Calculated properties

Crystal	Case	Functional	Remark	ΔV (top vacuum − bottom vacuum) [mV]	OOP 2D polarization (positive when pointing up) [pC/m]
a 6-layer stack of WSe2 in AbA BcB AbA BcB CaC AbA stacking	sites lettered from the bottom, anions in capitals	HSE06-D3(BJ) on r2SCAN+rVV10 geometries	not checked against measurements	-136.7	-1.21